According to HSE06 on r²SCAN geometries, a Ga atom (bonded to 5 O; 3.86 Å from the defect) at an O vacancy (charge 0; the missing O was bonded to 3 Ga; nearest metals Ga at 1.6 Å, Ga at 1.6 Å, Ga at 1.9 Å, Ga at 3.4 Å and Ga at 3.5 Å) in amorphous Ga2O3 (remark: such values missed their lab check; a learned potential made the glass) has a C_Q(⁷¹Ga) of 25.9 MHz.

At the r²SCAN level, a Ga atom (bonded to 4 O; 2.43 Å from the defect) at interstitial H (charge -1; as a hydroxyl; nearest metals Ga at 2.4 Å, Ga at 2.4 Å, In at 2.6 Å, In at 2.7 Å and In at 2.9 Å) in a-InGaZnO4 (cooling rate 3 K/ps) (remark: such values missed their lab check; a learned potential made the glass; metals trap two of the electrons, and in HSE06 such forms are almost never as stable as charge +1) shows a C_Q(⁷¹Ga) of 6.6 MHz and a quadrupolar asymmetry parameter ηQ of 0.23.

At the r²SCAN level, a Ga atom (bonded to 4 O at 1.84 to 1.90 Å) in a-In–Ga–Zn–O with cation ratio In:Ga:Zn = 2:2:1 (defect-free, melt-quenched sample 3) (remark: such values missed their lab check; a learned potential made the glass; the sign means little, as η is near 1) shows a C_Q(⁷¹Ga) of 12.9 MHz and a quadrupolar asymmetry parameter ηQ of 0.93.

According to r²SCAN, a Ga atom (bonded to 5 O; 3.36 Å from the defect) at interstitial H (charge -1; as H on metal; nearest metals Ga at 1.5 Å, Zn at 1.7 Å, Ga at 2.9 Å, Ga at 3.3 Å and Ga at 3.4 Å) in a-In–Ga–Zn–O with cation ratio In:Ga:Zn = 1:4:1 (remark: such values missed their lab check; a learned potential made the glass; usually not the lowest form at this charge) has a C_Q(⁷¹Ga) of 11.7 MHz and a quadrupolar asymmetry parameter ηQ of 0.68.